Calculated properties

crystal, method, remark, thermodynamic threshold energy at 0 K [eV]
gas-phase reaction e + TaF₅(AsH₃) → AsH₃⁺ + TaF₅ + 2e, PBE0-D3(BJ)//ωB97X-D3(BJ), not checked against measurements, 10.14
gas-phase electron-impact dissociative ionization RuClBr₃ + e⁻ → Br⁺ + RuClBr₂ + 2e⁻, B2GP-PLYP-D3(BJ)//ωB97X-D3(BJ), not checked against measurements, 14.02